Simulation summary

crystal & space group & case & theory & density of states within about 0.2 eV of the Fermi level [states/eV per atom] & energy relative to the unstrained cell [meV/atom] & uniaxial stress, positive in tension [GPa] \\
\hline
Ba$_2$InBi$_5$ & I4mm, no. 107 & -3.6% uniaxial deformation along [110], cell otherwise fixed & HSE06 hybrid DFT & 0.539 & 5.861 & -1.630 \\